Calculations on a free-standing (101) film of 4 cation layers cut from tetragonal (P42/nmc) ZrO2 (indexed on a 3.6 × 3.6 × 5.2 Å cell, bare) with r2SCAN on r2SCAN+rVV10 geometries (remark: not checked against measurements) yield a γ_surf (mean of both faces) of 1.2 J/m2, an energy with respect to the bulk monoclinic (P21/c) phase of 518.1 meV per cation, a parent bulk phase energy with the monoclinic (P21/c) bulk set to zero of 79.8 meV per cation and an unsigned vacuum potential jump ΔV_vac between opposite faces of 0.00 eV.
With LDA on r2SCAN+rVV10 geometries, we obtain for a free-standing (112) film of 8 cation layers cut from tetragonal (P42/nmc) HfO2 (indexed on a 3.6 × 3.6 × 5.2 Å cell, with 3 H2O taken up on each face per 36 Å² cell) (remark: the same calculation in r2SCAN+rVV10 missed its lab check; it may have no barrier to the lower form; only metastable) a γ_surf (mean of both faces, relative to the crystal and free H2O at 0 K) of -0.4 J/m2 and a ΔE per adsorbed H2O with respect to the clean film (negative when adsorption is favored) of -1.753 eV.